First-principles data

With PBEsol, we obtain for diffusion of the pair of substitutional Mg and a vacancy on Ni sites along the Σ5 (310)[001] symmetric tilt grain boundary in CsCl-type NiAl (remark: not checked against measurements) a segregation energy relative to the same defect in bulk NiAl (negative = favourable) of -2.14 eV.